PBEsol+DMFT predicts that tetragonal TiAlN (I-4m2) has a largest lasting moment of a d shell in the paramagnet of 0.214 μB and a largest instantaneous moment of a d shell of 1.552 μB.
PBEsol+DMFT gives a Mo$_{Mn}$ center (site 1 of 2) in monoclinic Mn$_{3}$Rh$_{2}$Se$_{8}$ (C2/m) (site fraction 1/6) (remark: not the ground state) a largest lasting moment of a d shell in the paramagnet of 4.388 μB and a largest instantaneous moment of a d shell of 4.444 μB.